DFT results

aluminum diffusing along a symmetric Σ3 (112)[11̄0] tilt boundary in FCC iridium by RPBE (remark: the same calculation in r2SCAN missed its lab check; may depend on the cell's width) → E_m(Al_i) along [111̄], interstitial or interstitialcy 2.70 eV
Al diffusion along the Σ5 (310)[001] symmetric tilt grain boundary in fcc Rh by PBEsol (remark: the same calculation in r2SCAN missed its lab check; may depend on the cell's width) → E_m(Al_i) along [001], interstitial or interstitialcy 1.65 eV